Calculated properties

r2SCAN+rVV10 predicts that tetragonal Ag2 Cl8 Mn1 Na4 (I4/mmm, no. 139) (gap: HSE06, wavelength: 589, thickness: 500) has a computed Kane energy at the minimum direct band gap of 0.00 eV.
r2SCAN+rVV10 predicts that MgZn3TeS3 (P3m1) (gap: HSE06, wavelength: 589, thickness: 500) has a computed Kane energy at the minimum direct band gap of 0.43 eV.
r²SCAN gives orthorhombic perovskite ScAlO₃ (gap: G0W0, wavelength: 193, thickness: 500) a computed Kane energy at the minimum direct band gap of 0.00 eV.
r²SCAN gives Rb2Si4O9 (P63/m) (gap: G0W0, wavelength: 193, thickness: 500) a computed Kane energy at the minimum direct band gap of 0.00 eV.
r²SCAN gives orthorhombic Ba1 Nb2 O4 (Pbcm, no. 57) (gap: HSE06, wavelength: 589, thickness: 500) a computed Kane energy at the minimum direct band gap of 0.52 eV.
r²SCAN predicts that orthorhombic Ce2 O9 Sr6 (Cmcm, no. 63) (gap: HSE06, wavelength: 589, thickness: 500) has a computed Kane energy at the minimum direct band gap of 0.03 eV.